Calculations on gaseous BCl2(hmds)⁺ (doublet, cation of: (bis(trimethylsilyl)amino)dichloroborane) with ωB97X-D3(BJ) yield a Hirshfeld charge on the B atom of 0.20 e, a Hirshfeld charge on each Cl atom of 0.04 e, a Hirshfeld charge on the bis(trimethylsilyl)amido ligand of 0.72 e, a Hirshfeld spin population on the B atom of 0.03, a Hirshfeld spin population on each Cl atom of 0.05 and a Hirshfeld spin population on the bis(trimethylsilyl)amido ligand of 0.88.